Calculations on the O-site N dopant in a-InGaZnO₄ (3 K/ps quench) (at an O site originally bonded to Zn at 1.98 Å, In at 2.15 Å, In at 2.17 Å, In at 2.19 Å) with HSE06 (relaxed in HSE06) (remark: a learned potential made the glass; not checked against measurements, and a related check on crystals missed; one site in one model) yield an effective U parameter (correlation energy) of 0.00 eV.
With DFT (r2SCAN), we obtain for a Si dangling bond with two C back-bonds and one N back-bond near the nitridated SiO$_2$/4H-SiC(11$\bar{2}$0) interface (0.7 Å into the 4H-SiC from interface 1) (remark: one site in one model; the same calculation in HSE06 failed its lab check) a spacing of the (q/q−1) and (q+1/q) charge transition levels, U_eff = ε(q/q−1) − ε(q+1/q), at q = 0 of 1.45 eV.